{"formula": "HfPt2S6", "sg": "R-3", "xc": "r²SCAN+D3(BJ)", "calculated E_gap [eV]": 1.46}
{"formula": "Ti2ZnO", "sg": "Cmcm", "case": "(110) surface, 8.7 Å film", "xc": "PBEsol", "calculated E_gap [eV]": 0.00}
{"formula": "TiMoSe4", "sg": "C2/m", "case": "sheet, 1 layer", "xc": "MS1", "calculated E_gap [eV]": 0.00}
{"formula": "La2Cu6P3", "sg": "P-62m", "case": "(10-10) surface, 18.5 Å film", "xc": "HSE06", "calculated E_gap [eV]": 0.00}
{"formula": "ordered Mg0.5Hg0.25Zn0.25Se", "sg": "I-42m", "xc": "PBEsol", "calculated E_gap [eV]": 1.08}
{"formula": "ordered Mg2.5Zn0.5Ga2 (110)", "sg": "P4/mmm", "case": "4.7-Å-thick slab", "xc": "HSE06", "calculated E_gap [eV]": 0.00}
{"formula": "TaPt", "case": "film, in (110) orientation,, film thickness ca. 9 Å, Miller–Bravais indices {11-22} in the hexagonal parent, Pd substitution at the outermost Pt positions", "xc": "HSE06", "calculated E_gap [eV]": 0.00}
{"formula": "Ba2IrAuGe (110)", "sg": "P4/nmm", "case": "4.3-Å-thick slab", "xc": "LDA", "calculated E_gap [eV]": 0.00}